Calculated properties

1. the transition state of the gas-phase oxygen transfer Rh(acac)(CO) + N2O → RhO(acac)(CO) + N2, singlet path; acac: acetylacetonate: ωB97X-D3(BJ) (remark: spin-contaminated) d(N–O) of the breaking bond 1.36 Å, bond order (Mayer) of the N–O bond undergoing cleavage 0.97, Rh-O distance (forming bond) 1.95 Å, Mayer bond order of the incipient Rh···O bond 0.73
2. gaseous FNO2, name: nitryl fluoride: ωB97X-D3(BJ) center–ligand internuclear distance R(N–O) 1.174 Å, N–F distance 1.438 Å, F–N–O angle 112 °, O–N–O angle 135 °
3. the reactant complex of the gas-phase oxygen transfer RhCl(PF3) + N2O → RhOCl(PF3) + N2, triplet: ωB97X-D3(BJ) length of the N–O bond that is cleaved in the reaction 1.17 Å, N-O MBO (bond broken on reaction) 1.81, r_Rh–O (bond formed during the reaction) 4.35 Å, Mayer bond order of the Rh–O bond formed in the reaction 0.00
4. reactant complex of the gas-phase oxygen transfer Rh(acac) + N2O → RhO(acac) + N2, triplet; acac: acetylacetonate: ωB97X-D3(BJ) length of the N–O bond that is cleaved in the reaction 1.18 Å, N-O MBO (bond broken on reaction) 1.83, r_Rh–O (bond formed during the reaction) 4.33 Å, Mayer bond order of the Rh–O bond formed in the reaction 0.04
5. the reactant complex of the gas-phase oxygen transfer Ir(EtCp) + N2O → IrO(EtCp) + N2, triplet: ωB97X-D3(BJ) length of the N–O bond that is cleaved in the reaction 1.21 Å, N-O MBO (bond broken on reaction) 1.68, r_Ir–O (bond formed during the reaction) 4.09 Å, Mayer bond order of the Ir–O bond formed in the reaction 0.08
6. gaseous HNO⁻, doublet, anion of: nitroxyl: ωB97X-D3(BJ) N–O distance 1.319 Å, N–H distance 1.050 Å, H–N–O angle 106 °
7. gaseous FNO⁻, doublet, much stretched, anion of: nitrosyl fluoride: ωB97X-D3(BJ) N–O distance 1.174 Å, N–F distance 1.955 Å, F–N–O angle 107 °
8. reactant complex of the gas-phase oxygen transfer CuCl + N2O → CuOCl + N2, singlet state: ωB97X-D3(BJ) length of the N–O bond that is cleaved in the reaction 1.17 Å, N-O MBO (bond broken on reaction) 1.88, r_Cu–O (bond formed during the reaction) 4.16 Å, Mayer bond order of the Cu–O bond formed in the reaction 0.02
9. transition state of the gas-phase oxygen transfer Ru(C6H6) + N2O → RuO(C6H6) + N2, S = 0 pathway: ωB97X-D3(BJ) d(N–O) of the breaking bond 1.24 Å, bond order (Mayer) of the N–O bond undergoing cleavage 1.55, Ru-O distance (forming bond) 3.23 Å, Mayer bond order of the incipient Ru···O bond 0.15
10. transition state of the gas-phase oxygen transfer RhCl(CO) + N2O → RhOCl(CO) + N2, triplet pathway: ωB97X-D3(BJ) d(N–O) of the breaking bond 1.26 Å, bond order (Mayer) of the N–O bond undergoing cleavage 1.14, Rh-O distance (forming bond) 2.11 Å, Mayer bond order of the incipient Rh···O bond 0.40
11. transition state of the gas-phase oxygen transfer PtCl2(CO) + N2O → PtOCl2(CO) + N2, reaction path with spin multiplicity 3, step 1 of 2: ωB97X-D3(BJ) length of the N–O bond that is cleaved in the reaction 1.28 Å, N-O MBO (bond broken on reaction) 1.21, r_Pt–O (bond formed during the reaction) 2.12 Å, Mayer bond order of the Pt–O bond formed in the reaction 0.40
12. transition state of the gas-phase oxygen transfer Ru(tmm)(CO)2 + N2O → RuO(tmm)(CO)2 + N2, triplet path; tmm: trimethylenemethane: ωB97X-D3(BJ) d(N–O) of the breaking bond 1.35 Å, bond order (Mayer) of the N–O bond undergoing cleavage 0.89, Ru-O distance (forming bond) 2.22 Å, Mayer bond order of the incipient Ru···O bond 0.52
13. gaseous FNO, name: nitrosyl fluoride: ωB97X-D3(BJ) N–O distance 1.130 Å, N–F distance 1.481 Å, F–N–O angle 110 °